bare Cu(111), reaction EtI → I* + C2H5* (EtI = iodoethane), 0.88 nm² cell; r²SCAN+rVV10; C–I separation at the saddle point for the bond that breaks 2.71 Å; minimum possible magnitude of the transition state's imaginary frequency 169 cm^-1; zero-point correction to the activation energy measured from the separated reactants -0.10 eV
bare Mo(110), reaction EtI → I* + C2H5* (EtI = iodoethane), 1.12 nm² cell; r²SCAN+rVV10; C–I separation at the saddle point for the bond that breaks 2.59 Å; minimum possible magnitude of the transition state's imaginary frequency 206 cm^-1